* tetragonal rutile stannic oxide, point defect F_O, charge state +1: DFT (r2SCAN) (remark: such values missed their lab check, which had only other elements) initial-state Sn 3d core-level binding-energy shift relative to the perfect crystal (single atom 2.2 Å from the defect center, lower value of the 2 inequivalent sites at that distance) 0.65 eV, Sn 3d BE(defective) − BE(pristine), initial state only, 2-atom mean for the higher-valued of 2 kinds of site at 2.2 Å from the defect centre 0.74 eV